Calculated properties

Crystal	System	Method	Average bond length for the stretching mode [angstrom]	Interatomic force constant along the bond axis, from the Cartesian Hessian [eV/Å²]
(101)-oriented alpha-cristobalite SiO2 with 4.9 Q3 Si-OH surface sites per nm²	band of the Si-O stretch of OH bonded to Si and Zn (one mode per cell) at the reacting site before the step Zn-O-H* + Hf(NMe2)4 → Zn-O-Hf(NMe2)3* + HNMe2 (earlier: ZnMe2 binds at O-H and loses Me as CH4, then H2O replaces the grafted group's Me with OH, releasing CH4), cell area 1.6 nm²	r²SCAN+rVV10	1.658	21.8